Task: estimate the rVV10 result for TiPt2Se6 (titanium platinum selenide) (space group P-3m1) (under an applied pressure of 8 GPa).
Answer: frequency of the lowest Γ-point optical mode (negative values denote imaginary frequencies) 43.18 1/cm